optB88-vdW//rev-vdW-DF2 gives tetragonal dimolybdenum nitride (remark: not checked against measurements; has imaginary modes) a harmonic enthalpy of formation at 298 K (from solid Mo and N2 gas at 1 bar) of -0.377 eV/atom.

ωB97X-D3(BJ) gives gaseous MgBr(OH)⁻ (doublet, anion of: bromo(hydroxo)magnesium) a harmonic wavenumber (mode 1 of 6 in ascending order) of 116 cm-1, a harmonic wavenumber (mode 2 of 6 in ascending order) of 274 cm-1, a harmonic wavenumber (mode 3 of 6 in ascending order) of 285 cm-1, a harmonic wavenumber (mode 4 of 6 in ascending order) of 496 cm-1, a harmonic wavenumber (mode 5 of 6 in ascending order) of 621 cm-1 and a harmonic wavenumber (mode 6 of 6 in ascending order) of 3917 cm-1.

optB88-vdW on rev-vdW-DF2 geometries gives an ordered monolayer of the thiol C12H26S (R-SH → RS* + ½ H2, R = dodecyl) on clean Pt(111) (packing density 3.75 molecules/nm², 1 per supercell) (remark: this kind of calculation missed its lab check; such changes were mostly too negative; noisy by about 0.05 eV) a change in work function on coating of -2.07 eV.

PBE0-D3(BJ)//ωB97X-D3(BJ) predicts that the gas-phase ion-pair formation e⁻ + YCl2Br → YCl2⁺ + Br⁻ + e⁻ (remark: not checked against measurements) has a thermochemical threshold energy at 0 K of 7.92 eV.

binary-encounter-Bethe (BEB) theory on Hartree-Fock orbitals with an ωB97M-V threshold predicts that gaseous ZnCl(NEt2) (name: chloro(diethylamido)zinc) (remark: not checked against measurements) has a total electron-impact ionization cross section at 50 eV of 17.0 Å², a total electron-impact ionization cross section at 70 eV of 18.2 Å², a total electron-impact ionization cross section at 100 eV of 17.9 Å², a total electron-impact ionization cross section at 200 eV of 14.6 Å², a total electron-impact ionization cross section at 500 eV of 8.86 Å² and a total electron-impact ionization cross section at 1000 eV of 5.49 Å².

optB88-vdW//r²SCAN+rVV10 predicts that the reaction [C6H5N]H* + HfCl4 → [C6H5N]HfCl3* + HCl at a full inhibitor layer of aniline (bound by aniline → C6H6N* + ½ H2; 2.0 per nm²) on clean Co(0001) (1.47 nm² of surface per supercell) (remark: not checked against measurements; from a constrained structure, not a true saddle; the true top may be higher) has a transition-state energy (relative to the separated reactants) of -0.70 eV and an activation barrier (from the adsorbed state) of 1.24 eV.

HSE06 on r²SCAN geometries gives an In atom (bonded to 6 O; to 5 O without the defect; 2.90 Å from the defect) at interstitial H (charge +1; as a hydroxyl; nearest metals Zn at 2.3 Å, Zn at 2.4 Å, Ga at 2.5 Å, In at 2.9 Å and In at 2.9 Å) in amorphous In-Ga-Zn oxide (In:Ga:Zn = 2:1:3) (remark: such values missed their lab check, which had only other elements; a learned potential made the glass) a quadrupole coupling C_Q of ¹¹⁵In of -431 MHz.

r²SCAN+rVV10 gives one Pd atom on free-standing monolayer 1H-MoSe2 with two Se vacancies, one in each face and as close as they can be (where it lands) (remark: this method missed its lab check) a distance from the sheet's mid-plane of 2.05 Å.

optB88-vdW//rev-vdW-DF2 predicts that cyclo[CH$_2$CH$_2$CH$_2$CH$_2$CH$_2$]* on Si-terminated TiSi(210) (b < c < a setting) (remark: the same calculation in rev-vdW-DF2 missed its lab check on binding energies) has a harmonic free energy of adsorption at 10 Pa (200 °C) of 0.53 eV, a harmonic free energy of adsorption at 10 Pa (300 °C) of 0.76 eV and a harmonic free energy of adsorption at 10 Pa (400 °C) of 0.99 eV.

rev-vdW-DF2//r²SCAN+rVV10 gives the etch step *NbF3 + *F → NbF4(g) (the Nb is an adatom, and takes F from the terrace) on Nb(110) with 0.8 F per nm² on its terrace (1.23 nm² cell) (remark: not checked against measurements; the open-shell product is less sure) a reaction energy (to the separated products) of 3.32 eV, a desorption energy of the gaseous product of 2.80 eV and a desorption energy of the gaseous product (from its lowest adsorbed form found) of 3.43 eV.

PBEsol on HSE06 geometries gives a vacancy on the Ga sublattice adjacent to a vacancy on the N sublattice in gallium(III) nitride (GaN) (charge +3, spin 3/2, about Cs symmetry, nucleus: Ga with 4 N at 1.93 to 1.94 Å, 1.94 Å from the atom with the most spin, mean of 2 alike, the higher in isotropic coupling's size of 2 such) (remark: a state with opposed spins is lower; the ground state is unsure) a quadrupole coupling eQVzz/h of ⁶⁹Ga of 9.99 MHz and a net spin on the atom (in its Voronoi cell) of -0.001 electrons.

transition-state theory on optB88-vdW//r²SCAN+rVV10 gives the reaction HfCl4 → HfCl3* + Cl* at a full inhibitor layer of benzotriazole (bound by benzotriazole → C6H4N3* + ½ H2; 4.7 per nm²), less one molecule per cell, on clean Cu(111) (supercell area 1.48 nm², p$_{gas}$ = 10 Pa) (remark: not checked against measurements; the inhibitors move aside, over an unknown barrier; the product can fall back, so it assumes a further step that takes 1 s; with estimated vibrations) a log10 of the net rate per site in s⁻¹, ignoring competing reactions (150 °C) of -12.1, a log10 of the net rate per site in s⁻¹, ignoring competing reactions (250 °C) of -10.3 and a log10 of the net rate per site in s⁻¹, ignoring competing reactions (350 °C) of -10.5.

ωB97M-V//r²SCAN+rVV10 predicts that the reaction Ru(tmm)(CO)3 → Ru(tmm)(CO)2* + CO (Ru(tmm)(CO)3 = tricarbonyl(trimethylenemethane)ruthenium) at a full inhibitor layer of ethanol (bound by EtOH + OH* → C2H5O* + H2O; 4.7 per nm²), less one molecule per cell, on amorphous Ta2O5 with 4.7 OH per nm² (1.27 nm² cell) (remark: not checked against measurements; one patch of a glass that a learned potential made; the slab has a lower form) has a reaction energy (from the separated reactants to the adsorbed products) of 0.88 eV and a reaction energy (from the separated reactants to the separated products) of 0.99 eV.

r²SCAN gives Fd-3m Ge_(1−x)P_x with x = 0.781% (3.4×10²⁰ substitutional P atoms per cm³) (periodic dopants in charge state q = 0, undoped lattice parameters from r2SCAN, w/o SOC, CB edge taken as E$_c$(L)) (remark: the same calculation in HSE06 missed its lab check; the Fermi level is uncertain; the sampled k-points may miss some valleys) a Fermi level above the valence band edge of 0.717 eV and a rise of the absorption edge of 0.351 eV.

rev-vdW-DF2//r²SCAN+rVV10 predicts that the reaction MoO2Cl2 → MoOCl2* + O* at a full inhibitor layer of methanethiol (bound by MeSH → CH3S* + ½ H2; 7.8 per nm²) on bare Mo(110) (1.54 nm² cell) (remark: not checked against measurements) has a reaction energy (from the separated reactants to the adsorbed products) of -1.25 eV.

DD-RSH-CAM gives interstitial Ru in c-boron arsenide (remark: a lower state may be missing; a charge may not be stable; this method missed its lab check) a lowest stable charge of -1 e.

harmonic transition-state theory on rev-vdW-DF2 gives the reaction BOC(CF3)(CHC(CF3)(O))* → hfac* + B* on Ir(111) (hfac: hexafluoroacetylacetonate) (remark: this method missed its lab check on barriers; the barrier may be too low, as DFT didn't follow the whole path; a much lower path may exist) a log10 of the forward rate constant in s⁻¹ (200 °C) of -4.0, a log10 of the forward rate constant in s⁻¹ (300 °C) of -0.9, a log10 of the forward rate constant in s⁻¹ (400 °C) of 1.3 and a log10 of the backward rate constant in s⁻¹ (300 °C, per site at unit coverages) of 7.2.

r²SCAN predicts that a Zn atom (neighbours O at 1.93, 1.98, 2.04 and 2.09 Å; nearest metal Ga at 2.81 Å; 4.63 Å from the defect) at an O vacancy (charge +1; the missing O was bonded to 2 Ga and 1 Zn; nearest metals Ga at 1.9 Å, Zn at 2.3 Å, Ga at 2.4 Å, Ga at 2.9 Å and Ga at 3.3 Å) in amorphous ternary oxide containing gallium and zinc in a mole ratio of 2 to 1 (remark: not checked against measurements; a learned potential made the glass; the isotropic part lacks core polarization; this form is never the stable one in HSE06) has an isotropic ⁶⁷Zn hyperfine coupling of 11.3 MHz, a principal ⁶⁷Zn hyperfine value (smallest in size) of 10.8 MHz, a principal ⁶⁷Zn hyperfine value (middle in size) of 11.3 MHz and a principal ⁶⁷Zn hyperfine value (largest in size) of 11.7 MHz.

scalar-relativistic r²SCAN predicts that a free pair of neutral silver and lead atoms (lowest electronic state found, relative to the separated-atom limit) (remark: not checked against measurements; lacks spin-orbit coupling, which matters here) has an interaction energy (1.2 Å apart) of 139.7 eV, an interaction energy (1.3 Å apart) of 90.55 eV, an interaction energy (1.4 Å apart) of 58.32 eV, an interaction energy (1.5 Å apart) of 37.42 eV, an interaction energy (1.6 Å apart) of 23.82 eV and an interaction energy (1.8 Å apart) of 8.869 eV.

rev-vdW-DF2 predicts that the reaction Ru(EtCp)2* → Ru(EtCp)* + (EtCp)* on Ru(10-15) precovered with 1.2 (EtCp) per nm² (slab area 1.69 × 10⁻¹⁴ cm² per cell) (remark: this method missed its lab check on clean surfaces' barriers; an adsorbed state may be short-lived) has an activation barrier from the adsorbed reactant of 0.03 eV.

DD-RSH-CAM predicts that interstitial P in monoclinic Al$_7$BN$_8$ (#8) (atomically ordered alloy) (remark: a lower state may be missing; a charge may not be stable; this method missed its lab check) has a transition level above valence band (+1/0) of 3.61 eV, a transition level below conduction band (+1/0) of 2.31 eV, a transition level above valence band (0/-1) of 3.72 eV and a transition level below conduction band (0/-1) of 2.19 eV.

r²SCAN predicts that interstitial Zn in zinc-blende Si$_{0.5}$Ge$_{0.5}$ (chemically ordered alloy, most stable configuration on the diffusion path) (remark: not checked against measurements) has an isotropic principal value of the elastic dipole (positive if it expands the crystal) (charge 0) of 7.0 eV.

r²SCAN gives an extra Al atom in phosphosilicate glass with one P to eight Si (charge +3, mean over cells' lowest sites) (remark: the glass is a bond-switching model) a Bader charge of Al of 2.61 e and a net spin moment of 0 μB.

RPBE gives an O vacancy near the interface in HfO$_2$/SiO$_2$/Si(001) (2.6 Å into the amorphous SiO2 from interface 1, the upper (001) face of Si against SiO2, total charge 0, reaction: among the atoms of Si-Si + HF, a step that breaks F-H and forms Hf-O, O-Hf, Si-H and Si-F) (remark: one path at one site in one model; not checked against measurements) an energy of the final state relative to the neutral site alone and HF in the gas of -2.58 eV.

r²SCAN on HSE06 geometries predicts that F on O's site next to interstitial H in monoclinic HfO2 (P21/c) (charge -1, spin 1/2, on the O site with 3 Hf at a mean 2.08 Å, about C1 symmetry, nucleus: Hf with 7 O at 2.05 to 2.26 Å, 3.41 Å from the atom with the most spin) (remark: hardly checked against measurements for such a metal; this charge is never the stable one; the orbital term is left out, and may be large; the isotropic part lacks core polarization) has an isotropic ¹⁷⁷Hf hyperfine coupling a of 22.9 MHz and an axial ¹⁷⁷Hf hyperfine coupling b (A∥ = a + 2b) of -0.55 MHz.

HSE06 on r²SCAN geometries predicts that an O atom (bonded to 4 Zn; to 1 In and 3 Zn without the defect; 2.98 Å from the defect) at an O vacancy holding one H (charge +1; as H on metal; the missing O was bonded to 1 In and 3 Zn; nearest metals In at 1.9 Å, Zn at 2.0 Å, Zn at 2.0 Å, Zn at 2.3 Å and Zn at 3.4 Å) in amorphous ternary oxide containing indium and zinc in a mole ratio of 1 to 3 (remark: such values missed their lab check; a learned potential made the glass; includes a lasting rearrangement of the glass) has a quadrupole coupling C_Q of ¹⁷O of -2.93 MHz.

ωB97M-V//ωB97X-D3(BJ) predicts that the gas-phase dissociative ionization e⁻ + SnBrI3 → SnI3⁺ + Br + 2 e⁻ (remark: not checked against measurements) has a thermochemical threshold energy at 0 K of 10.55 eV.

LAK on r²SCAN geometries gives an O atom (bonded to 3 In and 1 Ga; 2.43 Å from the defect) at an O vacancy (charge +2; the missing O was bonded to 2 In and 1 Ga; nearest metals In at 2.3 Å, Ga at 2.4 Å, In at 2.4 Å, In at 2.7 Å and Ga at 3.5 Å) in non-crystalline In–Ga–Zn oxide with [In]:[Ga]:[Zn] = 2:1:1 (remark: such values missed their lab check; a learned potential made the glass; includes a lasting rearrangement of the glass) a quadrupole coupling C_Q of ¹⁷O of 3.53 MHz.

HSE predicts that ScNiGe (Pnma) (r2SCAN structure, axes b < a < c) has a ballistic conductance per area (across the (001) plane) of 0.310 ×10¹⁵ S/m², a ballistic conductance per area (across the (100) plane) of 0.419 ×10¹⁵ S/m², a ballistic conductance per area (across the (010) plane) of 0.610 ×10¹⁵ S/m², a ballistic conductance per area (across the (110) plane) of 0.552 ×10¹⁵ S/m², a ballistic conductance per area (across the (101) plane) of 0.386 ×10¹⁵ S/m² and a ballistic conductance per area (across the (011) plane) of 0.555 ×10¹⁵ S/m².

RPBE on r²SCAN+rVV10 geometries gives single Zr atom on free-standing monolayer 1H-WS$_2$ with a single W vacancy (remark: the same calculation in r2SCAN+rVV10 missed its lab check) a binding energy (at its deepest site, against the free atom, positive if bound) of 12.22 eV and an energy relative to an adatom on the pristine sheet (at its deepest site) of -10.46 eV.

r²SCAN predicts that a Ga atom (neighbours O at 1.80, 1.82, 1.85 and 1.89 Å; nearest metal Zn at 2.84 Å; 2.59 Å from the defect) at interstitial H (charge 0; as H on metal; nearest metals Zn at 1.9 Å, In at 2.0 Å, Ga at 2.6 Å, In at 2.9 Å and Zn at 3.0 Å) in amorphous In-Ga-Zn oxide (In:Ga:Zn = 3:1:2) (remark: a learned potential made the glass; the structure isn't a minimum in HSE06; this method's Ga and In couplings were 30 to 70% too small in two measured radicals; the isotropic part lacks core polarization; this form is never the stable one in HSE06) has an isotropic ⁶⁹Ga hyperfine coupling of -27.2 MHz, a principal ⁶⁹Ga hyperfine value (smallest in size) of -25.7 MHz, a principal ⁶⁹Ga hyperfine value (middle in size) of -27.3 MHz and a principal ⁶⁹Ga hyperfine value (largest in size) of -28.5 MHz.

transition-state theory on rev-vdW-DF2//r²SCAN+rVV10 gives the etch step *Ti + *OH + HCl(g) → *Ti-Cl + H2O(g) (HCl turning OH into H2O) on TiN(111), with a full layer of O in the places of the next N, and H on one O in three (periodic surface cell, 0.93 nm² in area) (remark: not checked against measurements; a lower path may exist; a structure isn't fully relaxed; a surface atom is also pulled from its site; the products lie above the transition state) a log10 of the rate of crossing the barrier in s⁻¹ (from the gas at 1 Torr, per free site, 25 °C) of -28.7, a log10 of the rate of crossing the barrier in s⁻¹ (from the gas at 1 Torr, per free site, 250 °C) of -15.1, a log10 of the rate of crossing the barrier in s⁻¹ (from the gas at 1 Torr, per free site, 600 °C) of -7.8, a log10 of the rate constant of crossing the barrier in s⁻¹ (from the adsorbed state, 25 °C) of -27.6, a log10 of the rate constant of crossing the barrier in s⁻¹ (from the adsorbed state, 250 °C) of -10.2 and a log10 of the rate constant of crossing the barrier in s⁻¹ (from the adsorbed state, 600 °C) of -1.0.